## maslovite (BiPtTe)
r2SCAN+rVV10, for the best-conducting or the mean polarisation results
remark: above a zero of ε1 at 1.02 eV that is too damped to count
lowest plasmon energy for the most conductive or the average polarisation: 17.90 eV

## AlCu in Pm-3m
r2SCAN, for the best-conducting or the mean polarisation results
lowest plasmon energy for the most conductive or the average polarisation: 16.52 eV

## InSi2Y2 in P4/mbm
r2SCAN, for the best-conducting or the mean polarisation results
lowest plasmon energy for the most conductive or the average polarisation: 14.53 eV

## C54 NbSi2 in Fddd
r2SCAN+rVV10, for the best-conducting or the mean polarisation results
lowest plasmon energy for the most conductive or the average polarisation: 20.23 eV